| formula | symmetry | system | experiment | functional | remark | calculated band gap [eV] |
|---|---|---|---|---|---|---|
| CdHgO2 | P4/nmm | 2/2 SL | - | PBE | - | 0.00 |
| ScAlB2N4 | P3m1 | 2/2 SL | - | HSE06 | - | 2.85 |
| TaNbMo2S8 | Pm | 1 + 1 superlattice | - | r2SCAN | - | 0.00 |
| HfSSe | - | atomically thin sheet, two monolayers in the same orientation, sulfur above sulfur | - | PBE0@PBE | - | 2.11 |
| ZrVSiGe | Pmm2 | - | - | rVV10 | - | 0.00 |
| GaTe (gallium(II) telluride) | - | atomically thin sheet, 2L, θ = 180°, Te-over-hollow registry | - | PBE0@PBE | - | 2.00 |
| ScInO3 | P63/mmc | - | - | HSEsol | - | 3.84 |
| YBiO2Cl2 | P4mm | 1 + 1 superlattice | - | HSE06@PBE | - | 4.02 |
| ScInN2 | P3m1 | 1 + 1 superlattice | - | LDA (VWN) | - | 1.49 |
| In2AlNSb2 | I-4m2 | - | - | HSE03 | - | 0.00 |
| TaCo3 | I4/mmm | - | - | PBE | - | 0.00 |
| ScSbSeTe2 | - | atomically thin sheet | - | PBE+D3(BJ) | - | 1.02 |
| In2PAs | P-4m2 | - | - | r²SCAN+rVV10 | - | 0.56 |
| HfBiZn | Pmmn | 2/2 SL | - | r2SCAN | - | 0.00 |
| GaSe (gallium(II) selenide) | - | atomically thin sheet, bilayer, 180° twist, Se on top of Se | - | LDA | - | 1.76 |
| MoSTe | - | sheet, two layers, parallel, S over Te | - | PBE+D3(BJ) | doubtful: the gap is so narrow that the bands may be crossed or inverted | 0.02 |
| AlGaN2 | Pmc21 | 3/3 SL | - | HSE06@PBE | - | 4.04 |
| 2H-tungsten diselenide | P63/mmc | - | band gap = 1.21 eV (indirect, bulk) | GW (G₀W₀@LDA) | - | 1.23 |
| Ba2Sr2TeSe3 | P4mm | 2/2 SL | - | HSE06 | - | 2.72 |
| GaS (gallium(II) sulfide) | - | atomically thin sheet, bilayer, parallel stacking, S over Ga | - | HSE06@PBE | - | 2.86 |
| rhombohedral antimony | R-3m | - | Sb (amorphous): band gap = 0.1 eV | HSE06 | - | 0.00 |
| CoIrAl2 | P4/mmm | - | - | TPSS | - | 0.00 |
| HfTiCN | C2/m | 1 + 1 superlattice | - | LDA | - | 0.00 |
| Mg2Cu2SnSb | P-4m2 | 1/1 SL | - | rev-vdW-DF2 | - | 0.00 |
| Ba2TeSe | P4/mmm | 1/1 SL | - | GW (G₀W₀@PBEsol) | - | 2.64 |
| LaCeBr6 | P-6 | - | - | PBEsol | doubtful | 0.00 |
| Zn2GeS4 | I-42m | - | - | HSE06@PBE | - | 3.52 |
| ScSbTe3 | - | atomically thin sheet | - | r²SCAN+D3(BJ) | - | 1.19 |
| Cd3ZnS2TeSe | Pm | 2/2 SL | - | HSE06@PBE | - | 0.98 |
| TiNbCN | P3m1 | - | - | LDA | - | 0.00 |
| Al3AsSb2 | P3m1 | - | - | PBE+D3 | - | 0.40 |
| In3GaTeSeS2 | P3m1 | 3 + 3 superlattice | - | HSE06@PBE | - | 0.66 |